{"compound": "SiO₂-covered Si(001) (model #3)", "system": "Si atom (bonded to 1 O at 1.64 Å and 3 Si at 2.33 to 2.35 Å; 2.9 Å from the defect's centre; 2.4 Å into the Si from the interface) at a regular Si-Si bond with added F (charge -1; 0.4 Å into the Si from the interface) in a stack", "method": "hybrid DFT (HSE06)", "remark": "one small model of the interface; the passivant doesn't stay bonded at the defect; the named bond stays whole, and another breaks", "q_IAO(Si) in the ground state [e]": 0.47}
{"compound": "SiO2 on the polar faces of 4H-SiC", "system": "Si atom (bonded to 3 O at 1.71 to 1.84 Å; 0.0 Å from the defect's centre; 4.7 Å into the amorphous SiO2 from the interface at the Si face (0001) of 4H-SiC) at a Si dangling bond (backed by three O) (charge -1; 4.7 Å into the amorphous SiO2 from the interface at the Si face (0001) of 4H-SiC) in a stack", "method": "hybrid DFT (HSE06)", "remark": "one small model of the interface", "q_IAO(Si) in the ground state [e]": 0.80}